Calculated properties

crystal & space group & system & method & result \\
\hline
Sr2RhO3 & Immm & - & r²SCAN & largest atomic moment 0.44 μB; magnetisation 0.00 T; lead of parallel spins over the best other order -10 meV per magnetic atom \\
AgCoF6 & P-1, triclinic & temperature: 300 & HSE & share of the heat-carrying phonons' scattering that is by four-phonon collisions at 300 K by the Boltzmann equation in HSE06 22.6 %; free path beyond which half of the heat is carried at 300 K by the Boltzmann equation in HSE06 13.9 nm \\
Sr2LuBiO6 & P21/c & (010) surface & r²SCAN & surface energy 1.29 J/m2 \\
Li2SiTe4Zn & I-4, tetragonal & - & r2SCAN+rVV10 & volume 28.8 Å³/atom \\